formula & space group & system & theory & nearest-neighbour Se–Al distance, charge state +1 [Å] & off-centre displacement of the Se atom at charge +1 [Å] \\
\hline
cubic Al1 As4 In3 & P-43m & point defect Se_As, alloy with an ordered atomic arrangement & DFT-HSE06 & 2.53 & 0.00 \\